Simulation summary

orthorhombic Ti2Co3NiGe4 (C222); r²SCAN+rVV10; density of states N(E) averaged over approximately EF ± 0.4 eV 0.730 states/eV per atom
tetragonal Pd4Ni5 (I4/mmm); PBEsol+DMFT; long-time d-shell moment in the paramagnet (maximum over sites) 0.561 μB; largest unscreened (instantaneous) d-shell local moment 1.056 μB; quasiparticle mass enhancement 2.695
trigonal Mg6IrPd2 (P-3m1); DFT (r2SCAN); lattice constant a 4.558 Å; c-axis lattice parameter 8.568 Å
trigonal CsInBiH (P3m1), (11-20) slab, 9.5-Å-thick slab; hybrid DFT (HSE06); electron affinity (EA) 2.36 eV
monoclinic PdNb2S4Se2 (C2/m), free-standing 2D crystal, 1 ML; vdW-DF3-opt2; enthalpy of formation -0.83 eV atom⁻¹
MgIrP (P-62m), As substituting for P (next to 3 Ir and 6 Mg), 11.1% As; DFT (r2SCAN); density of states N(E) averaged over approximately EF ± 0.4 eV 0.229 states/eV per atom
tetragonal Mg3Pd12Ga (P4/mmm), Cd substitutional on Pd (site 4 of 5), 1 out of 24; hybrid DFT (HSE06); density of states N(E) averaged over approximately EF ± 0.4 eV 0.529 states/eV per atom
triclinic Zn3Cd3B2P2O14 (P1); DFT (PBEsol) (remark: doubtful); directional harmonic mean hole mass ⟨1/mh*⟩⁻¹ 3.358 m0
Y8SiAs4S3 (R-3m), neutral As vacancy (site 1 of 2), 32-atom cell, from the pure elements; DFT (PBEsol); defect formation energy 3.52 eV
tetragonal SrTiO3 (I4/mcm), Mo substituting for Sr, 1 in 8; r²SCAN+rVV10 (remark: doubtful: the moment doesn't fit the electron count, so bands are partly filled on this k-mesh); M_tot per cell 3.806 μB; max. atomic spin moment ms 2.035 μB
orthorhombic Y2Sb (Pnma), (110) slab, 7.6-Å-thick slab; AM05 (remark: doubtful: it includes the strain energy of another functional's geometry); specific surface energy 1.12 J/m2
tetragonal Y2ScRh3 (P4/mmm); PET-MAD-S 1.6 (machine-learned potential); arithmetic mean of the Voigt and Reuss shear moduli 39.79 GPa; Young's modulus E in the Hill approximation 106.6 GPa; second-order elastic constant C11 158.7 GPa; second-order elastic constant C12 76.28 GPa; second-order elastic constant C13 90.80 GPa; second-order elastic constant C33 165.6 GPa